First-principles data

model B of the Si(110)–SiO2 interface with one silicon atom moving along the O–Si⁴⁺–O unit around site 22 (Si–O–Si = 138° and 142°) by r²SCAN (VASP, on a learned potential's structure, mesh: 2) => energy change in the hop 0.600 eV
substitutional P on Si site 21, coordinated by 6 Ti, 1 Ge and 1 Si, in the amorphous layer at the Ti0.50(Si,Ge)0.50/Si0.5Ge0.5 interface (wide sample 3) by HSE06 with spin–orbit coupling => segregation energy from the bulk -0.91 eV, shift of the electron barrier -0.007 eV
Mo Σ3(111) grain boundary with a vacancy at the loose site by r²SCAN (our DFT code, on a learned potential's structure, lead ang: 32, mesh ang: 28, transmission mesh ang: 130) => specific resistance 0.759 fΩ m²
O_ads on Pt(111) covered with one monolayer of Pd and then dosed with 10 L of O2 at 450 K by kinetic Monte Carlo on BEEF-vdW (VASP) => oxygen coverage 0.00 ML
(10-12) grain boundary in Ru with a vacancy at the tight site by LDA (CP2K, on a learned potential's structure, f shell: True, mesh ang: 40, transmission mesh ang: 200) => specific resistance 0.46 fΩ m²
O/Co(0001) system at an applied strain of -3% by HSE06 (VASP) => O adsorption energy from 1/2 to 1 ML 0.04 eV
As diffusion step Si(2+)–O–Si(2+) at the interface of SiO2 with (110)-oriented silicon (structural model A, across 24, θ(Si–O–Si) = 146°) by r²SCAN (VASP, on a learned potential's structure, spin orbit: False) => formation energy relative to the atom in crystalline Si 5.21 eV
Si⁰ → Si³⁺ → O diffusion pathway of B at the rough Si(001)–SiO2 boundary (entry 19, Si–Si = 2.35 Å, Si–O–Si = 140°) by HSE => formation energy relative to the atom in crystalline Si 1.88 eV, energy change in the hop 1.17 eV, migration barrier 2.26 eV
Sn-for-Si substitution in layer 1 of a-Ti0.33(Si,Ge)0.67/Si0.5Ge0.5 interface sample 2 (site 1, NN: 2 Ge + 2 Si) by HSE06 with spin–orbit coupling => segregation energy from the bulk -0.12 eV, shift of the electron barrier -0.049 eV
hop of sulfur along the 148° Si(II)–O–Si(III) linkage (site 30) in Si(110)/SiO2 interface model C by HSE => formation energy relative to the atom in crystalline Si 1.59 eV, energy change in the hop 0.02 eV, migration barrier 0.37 eV
B hopping along Si²⁺-O-Ge(for Si⁴⁺) at a Si(001)/SiO2 interface, model B (across 21: Si-O-Si 150°) at -1.2% strain by HSE06 (VASP, on relaxed structures, force limit: 0.015, mesh: 3) => migration barrier 0 eV
O-covered Rh(111) prepared by dosing 100 L of O2 at 600 K by r²SCAN (VASP) => adsorption energy of the last O atoms -1.55 eV, mean O adsorption energy -1.83 eV